α-V$_{2}$O$_{5}$ (space group Pmmn, orthorhombic), -3.6% equibiaxial strain in (001), other strain components zero | DFT (PBEsol) (remark: doubtful) | hole effective mass (harmonic mean over directions): 2.082 m0
GaAl4P5 (space group R3m), +3% biaxial strain in the (0001) plane | DFT (PBEsol) | hole effective mass (harmonic mean over directions): 0.308 m0 | ΔE vs. the undeformed cell: 20.37 meV atom⁻¹ | mean biaxial stress (tension positive): 5.163 GPa
ScInN2 (space group P4/nmm) | r2SCAN meta-GGA | hole effective mass (harmonic mean over directions): 0.517 m0
TiHfO4 (space group Cmmm), +0.8% biaxial strain in the (001) plane | DFT-LDA | hole effective mass (harmonic mean over directions): 2.089 m0 | ΔE vs. the undeformed cell: 1.609 meV atom⁻¹ | mean biaxial stress (tension positive): 3.219 GPa
27R-SiC, -1% axial strain in the [1$\bar{1}$00] direction | DFT (PBEsol) | hole effective mass (harmonic mean over directions): 0.690 m0 | ΔE vs. the undeformed cell: 1.536 meV atom⁻¹ | uniaxial stress σ (positive in tension): -4.705 GPa [experimental value: unstrained SiC (α, hexagonal, P63mc): hole mass = 1 m_e]
CdHgZn2S4 (space group P3m1) | DFT (PBE) | hole effective mass (harmonic mean over directions): 0.309 m0
Sc$_{3}$AlO$_{6}$ (space group Cm, monoclinic), +1.6% axial strain in the [010] direction | DFT (PBE) (remark: doubtful) | hole effective mass (harmonic mean over directions): 1.380 m0
MnNiF$_{4}$ (space group Cmmm, orthorhombic), (001)-plane biaxial strain: +1% | DFT (PBEsol) (remark: doubtful) | hole effective mass (harmonic mean over directions): 2.940 m0
RbTlBi2O4 (space group C2) | DFT (PBE) (remark: doubtful) | hole effective mass (harmonic mean over directions): 1.989 m0
Cs5RbBr6 (space group P2/m), on the lattice of Cs5RbI6 | AM05 (remark: doubtful) | hole effective mass (harmonic mean over directions): 1.971 m0
HfSSe, nanosheet, biaxially strained in plane by +1.5% | DFT (PBE) | hole effective mass (harmonic mean over directions): 0.218 m0 | ΔE vs. the undeformed cell: 4.017 meV atom⁻¹ | average in-plane stress σ$_{2D}$ (+ tensile, − compressive): 1.262 N/m
Sr$_{2}$SnS$_{4}$ (space group Ama2, orthorhombic), (010)-plane biaxial strain: +2.4% | mBJ | hole effective mass (harmonic mean over directions): 1.125 m0
GeBi$_{2}$Sb$_{2}$Te$_{7}$ (space group P3m1, trigonal) | DFT-LDA (remark: doubtful: the gap is so narrow that the bands may be inverted) | hole effective mass (harmonic mean over directions): 0.071 m0
AsI$_{3}$ (space group R$\bar{3}$, rhombohedral), -1.6% axial strain in the [1$\bar{1}$00] direction | r2SCAN+D3(BJ) (remark: doubtful) | hole effective mass (harmonic mean over directions): 1.200 m0
Na$_{3}$PaF$_{8}$ (space group I4/mmm, tetragonal) | r2SCAN+rVV10 (remark: doubtful) | hole effective mass (harmonic mean over directions): 2.828 m0
BaCaTi$_{2}$O$_{6}$ (space group P4mm, tetragonal), (001)-plane biaxial strain: -1.5% | MS2 | hole effective mass (harmonic mean over directions): 1.528 m0
GeZr$_{3}$O$_{8}$ (space group Pmm2, orthorhombic) | DFT (PBE) (remark: doubtful) | hole effective mass (harmonic mean over directions): 2.265 m0
YLuAl2O6 (space group P-3m1) | DFT (PBE) | hole effective mass (harmonic mean over directions): 1.252 m0 | VRH shear modulus G: 86.58 GPa | modulus of elasticity (Hill average): 223.1 GPa | C11: 256.2 GPa | C12: 114.6 GPa
WMoS$_{3}$Se (space group P3m1, trigonal), (0001)-plane biaxial strain: +1% | PBE+D3(BJ) | hole effective mass (harmonic mean over directions): 0.686 m0 | ΔE vs. the undeformed cell: 3.022 meV atom⁻¹ | mean biaxial stress (tension positive): 2.654 GPa
SiO$_{2}$ (space group Pccn, orthorhombic) | r2SCAN meta-GGA (remark: doubtful) | hole effective mass (harmonic mean over directions): 2.284 m0
LuAlO3 (space group R3c), on the lattice of InAlO3 | DFT (PBE) | hole effective mass (harmonic mean over directions): 1.753 m0
GaN | GLLB-SC | hole effective mass (harmonic mean over directions): 0.463 m0 [experimental value: hole mass = 0.8 m_e (hexagonal, 300 K)]
Hf$_{3}$S$_{5}$Se, nanosheet | DFT (PBEsol) | hole effective mass (harmonic mean over directions): 0.230 m0
Cu$_{8}$O$_{3}$S (space group P$\bar{4}$2m, tetragonal) | DFT (PBEsol) | hole effective mass (harmonic mean over directions): 0.343 m0